hexagonal Cu1 In5 Y3 in P-62m | r²SCAN | imaginary dielectric function ε2 (interband only) at 0.5 eV: 65 | imaginary dielectric function ε2 (interband only) at 0.75 eV: 40 | imaginary dielectric function ε2 (interband only) at 1 eV: 28 | imaginary dielectric function ε2 (interband only) at 1.25 eV: 30 | imaginary dielectric function ε2 (interband only) at 1.5 eV: 23 | imaginary dielectric function ε2 (interband only) at 2 eV: 19
orthorhombic Ca2 Ge3 Pt2 in Cmcm | r²SCAN | imaginary dielectric function ε2 (interband only) at 0.5 eV: 24 | imaginary dielectric function ε2 (interband only) at 0.75 eV: 18 | imaginary dielectric function ε2 (interband only) at 1 eV: 16 | imaginary dielectric function ε2 (interband only) at 1.25 eV: 16 | imaginary dielectric function ε2 (interband only) at 1.5 eV: 16 | imaginary dielectric function ε2 (interband only) at 2 eV: 16
Sc6O5N in C2/m | r²SCAN | imaginary dielectric function ε2 (interband only) at 3 eV: 0.94 | imaginary dielectric function ε2 (interband only) at 5 eV: 0.66
orthorhombic Sn1 Y2 Zn3 in Pmm2 | r²SCAN | imaginary dielectric function ε2 (interband only) at 0.5 eV: 47 | imaginary dielectric function ε2 (interband only) at 0.75 eV: 25 | imaginary dielectric function ε2 (interband only) at 1 eV: 20 | imaginary dielectric function ε2 (interband only) at 1.25 eV: 20 | imaginary dielectric function ε2 (interband only) at 1.5 eV: 20 | imaginary dielectric function ε2 (interband only) at 2 eV: 13
LaMgGeSi in I41/amd | r²SCAN | imaginary dielectric function ε2 (interband only) at 0.5 eV: 44 | imaginary dielectric function ε2 (interband only) at 0.75 eV: 31 | imaginary dielectric function ε2 (interband only) at 1 eV: 27 | imaginary dielectric function ε2 (interband only) at 1.25 eV: 23 | imaginary dielectric function ε2 (interband only) at 1.5 eV: 21 | imaginary dielectric function ε2 (interband only) at 2 eV: 21
Sc2Zn2Al in P4/mbm | r²SCAN | imaginary dielectric function ε2 (interband only) at 0.5 eV: 33 | imaginary dielectric function ε2 (interband only) at 0.75 eV: 24 | imaginary dielectric function ε2 (interband only) at 1 eV: 30 | imaginary dielectric function ε2 (interband only) at 1.25 eV: 35 | imaginary dielectric function ε2 (interband only) at 1.5 eV: 23 | imaginary dielectric function ε2 (interband only) at 2 eV: 18
SrNiPN in P4/nmm | r²SCAN | imaginary dielectric function ε2 (interband only) at 3 eV: 7.1 | imaginary dielectric function ε2 (interband only) at 5 eV: 3.9
NiRuIr2 in P4/mmm | r²SCAN | imaginary dielectric function ε2 (interband only) at 0.5 eV: 180 | imaginary dielectric function ε2 (interband only) at 0.75 eV: 88 | imaginary dielectric function ε2 (interband only) at 1 eV: 86 | imaginary dielectric function ε2 (interband only) at 1.25 eV: 67 | imaginary dielectric function ε2 (interband only) at 1.5 eV: 51 | imaginary dielectric function ε2 (interband only) at 2 eV: 37
LaYRu2Sn2 in Cm | r²SCAN | imaginary dielectric function ε2 (interband only) at 3 eV: 14 | imaginary dielectric function ε2 (interband only) at 5 eV: 9.6
Sr2Cu2O5 in Pbam | r²SCAN | imaginary dielectric function ε2 (interband only) at 3 eV: 3.5 | imaginary dielectric function ε2 (interband only) at 5 eV: 1.4
monoclinic Ga1 Sn2 Y2 in C2/m | r²SCAN | imaginary dielectric function ε2 (interband only) at 0.5 eV: 46 | imaginary dielectric function ε2 (interband only) at 0.75 eV: 32 | imaginary dielectric function ε2 (interband only) at 1 eV: 30 | imaginary dielectric function ε2 (interband only) at 1.25 eV: 25 | imaginary dielectric function ε2 (interband only) at 1.5 eV: 21 | imaginary dielectric function ε2 (interband only) at 2 eV: 20
tetragonal Ce1 O6 Sr1 Ti2 in I-42m | r²SCAN+U | imaginary dielectric function ε2 (interband only) at 3 eV: 0.35 | imaginary dielectric function ε2 (interband only) at 5 eV: 5.0
monoclinic ordered HfGe0.5Si0.5 in P21/m | r²SCAN | imaginary dielectric function ε2 (interband only) at 0.5 eV: 72 | imaginary dielectric function ε2 (interband only) at 0.75 eV: 55 | imaginary dielectric function ε2 (interband only) at 1 eV: 37 | imaginary dielectric function ε2 (interband only) at 1.25 eV: 31 | imaginary dielectric function ε2 (interband only) at 1.5 eV: 26 | imaginary dielectric function ε2 (interband only) at 2 eV: 20
trigonal Au2 Eu1 Sb2 Sr1 in P-3m1 | r²SCAN+rVV10 | imaginary dielectric function ε2 (interband only) at 3 eV: 11 | imaginary dielectric function ε2 (interband only) at 5 eV: 7.0
AgSn3Se4 in Cmmm | r²SCAN+rVV10 | imaginary dielectric function ε2 (interband only) at 0.5 eV: 19 | imaginary dielectric function ε2 (interband only) at 0.75 eV: 12 | imaginary dielectric function ε2 (interband only) at 1 eV: 10 | imaginary dielectric function ε2 (interband only) at 1.25 eV: 12 | imaginary dielectric function ε2 (interband only) at 1.5 eV: 17 | imaginary dielectric function ε2 (interband only) at 2 eV: 22
NbRuPtCu in Pmmm | r²SCAN | imaginary dielectric function ε2 (interband only) at 3 eV: 26 | imaginary dielectric function ε2 (interband only) at 5 eV: 8.9
VPt5P in P4/mmm | r²SCAN | imaginary dielectric function ε2 (interband only) at 0.5 eV: 31 | imaginary dielectric function ε2 (interband only) at 0.75 eV: 23 | imaginary dielectric function ε2 (interband only) at 1 eV: 25 | imaginary dielectric function ε2 (interband only) at 1.25 eV: 30 | imaginary dielectric function ε2 (interband only) at 1.5 eV: 34 | imaginary dielectric function ε2 (interband only) at 2 eV: 31
orthorhombic Ga1 Pd2 Sm1 in Pnma | r²SCAN | imaginary dielectric function ε2 (interband only) at 0.5 eV: 63 | imaginary dielectric function ε2 (interband only) at 0.75 eV: 39 | imaginary dielectric function ε2 (interband only) at 1 eV: 34 | imaginary dielectric function ε2 (interband only) at 1.25 eV: 24 | imaginary dielectric function ε2 (interband only) at 1.5 eV: 25 | imaginary dielectric function ε2 (interband only) at 2 eV: 18
hexagonal C1 Mg1 Zr2 in P63/mmc | r²SCAN | imaginary dielectric function ε2 (interband only) at 3 eV: 10 | imaginary dielectric function ε2 (interband only) at 5 eV: 9.0
orthorhombic Hf1 Ni1 Pd1 Rh1 in Pmmm | r²SCAN | imaginary dielectric function ε2 (interband only) at 3 eV: 28 | imaginary dielectric function ε2 (interband only) at 5 eV: 8.7
tetragonal In3 Mg1 Pt4 Sr2 in P-4m2 | r²SCAN | imaginary dielectric function ε2 (interband only) at 0.5 eV: 72 | imaginary dielectric function ε2 (interband only) at 0.75 eV: 57 | imaginary dielectric function ε2 (interband only) at 1 eV: 34 | imaginary dielectric function ε2 (interband only) at 1.25 eV: 24 | imaginary dielectric function ε2 (interband only) at 1.5 eV: 17 | imaginary dielectric function ε2 (interband only) at 2 eV: 12
V3Se4 in C2/m | r²SCAN | imaginary dielectric function ε2 (interband only) at 3 eV: 9.8 | imaginary dielectric function ε2 (interband only) at 5 eV: 8.9
MgIn2Ga2 in P4/mbm | r²SCAN | imaginary dielectric function ε2 (interband only) at 0.5 eV: 110 | imaginary dielectric function ε2 (interband only) at 0.75 eV: 100 | imaginary dielectric function ε2 (interband only) at 1 eV: 73 | imaginary dielectric function ε2 (interband only) at 1.25 eV: 52 | imaginary dielectric function ε2 (interband only) at 1.5 eV: 42 | imaginary dielectric function ε2 (interband only) at 2 eV: 22
cubic Ag2 Mg1 Zr1 in Fm-3m | r²SCAN | imaginary dielectric function ε2 (interband only) at 0.5 eV: 46 | imaginary dielectric function ε2 (interband only) at 0.75 eV: 39 | imaginary dielectric function ε2 (interband only) at 1 eV: 31 | imaginary dielectric function ε2 (interband only) at 1.25 eV: 26 | imaginary dielectric function ε2 (interband only) at 1.5 eV: 17 | imaginary dielectric function ε2 (interband only) at 2 eV: 15
rhombohedral Ac2 Ir1 Te1 in R-3m | r²SCAN+rVV10 | imaginary dielectric function ε2 (interband only) at 0.5 eV: 1.1 | imaginary dielectric function ε2 (interband only) at 0.75 eV: 2.5 | imaginary dielectric function ε2 (interband only) at 1 eV: 4.2 | imaginary dielectric function ε2 (interband only) at 1.25 eV: 4.1 | imaginary dielectric function ε2 (interband only) at 1.5 eV: 4.1 | imaginary dielectric function ε2 (interband only) at 2 eV: 12
TiTa2Pt in Ama2 | r²SCAN | imaginary dielectric function ε2 (interband only) at 3 eV: 15 | imaginary dielectric function ε2 (interband only) at 5 eV: 11
cubic Ag1 Ga1 Zn4 in F-43m | r²SCAN | imaginary dielectric function ε2 (interband only) at 0.5 eV: 120 | imaginary dielectric function ε2 (interband only) at 0.75 eV: 147 | imaginary dielectric function ε2 (interband only) at 1 eV: 113 | imaginary dielectric function ε2 (interband only) at 1.25 eV: 55 | imaginary dielectric function ε2 (interband only) at 1.5 eV: 35 | imaginary dielectric function ε2 (interband only) at 2 eV: 32
tetragonal B1 Mn2 Pd6 in P4/mmm | r²SCAN | imaginary dielectric function ε2 (interband only) at 0.5 eV: 45 | imaginary dielectric function ε2 (interband only) at 0.75 eV: 34 | imaginary dielectric function ε2 (interband only) at 1 eV: 28 | imaginary dielectric function ε2 (interband only) at 1.25 eV: 30 | imaginary dielectric function ε2 (interband only) at 1.5 eV: 40 | imaginary dielectric function ε2 (interband only) at 2 eV: 28
cubic Mn1 Ni1 Ru1 Sn1 in F-43m | r²SCAN | imaginary dielectric function ε2 (interband only) at 3 eV: 12 | imaginary dielectric function ε2 (interband only) at 5 eV: 7.5
orthorhombic Al1 Ga2 Y1 in Cmcm | r²SCAN | imaginary dielectric function ε2 (interband only) at 0.5 eV: 51 | imaginary dielectric function ε2 (interband only) at 0.75 eV: 46 | imaginary dielectric function ε2 (interband only) at 1 eV: 49 | imaginary dielectric function ε2 (interband only) at 1.25 eV: 55 | imaginary dielectric function ε2 (interband only) at 1.5 eV: 40 | imaginary dielectric function ε2 (interband only) at 2 eV: 31
monoclinic In2 S6 Ta2 Ti1 in C2/m | r²SCAN | imaginary dielectric function ε2 (interband only) at 3 eV: 6.8 | imaginary dielectric function ε2 (interband only) at 5 eV: 8.3
LiSrGa in I4/mmm | r²SCAN | imaginary dielectric function ε2 (interband only) at 3 eV: 6.0 | imaginary dielectric function ε2 (interband only) at 5 eV: 3.6